crystal, case, functional, remark, "G(INT4) − G(separated reactants), bond broken, new group on the center, 25 °C [kJ mol⁻¹]", ΔG of the product complex vs. separated reactants (25 °C) [kJ mol⁻¹]
"breaking of the Si-Ge bond in a cluster model of SiGe, Si(OH)F2-GeH3, on reaction with HF2⁻ in the aqueous phase", "3 added explicit waters, c(etchant) = 1 mol/L, along the associative path", ωB97M-V/C-PCM//B3LYP-D4, this method missed its lab check, 0.9, -119.9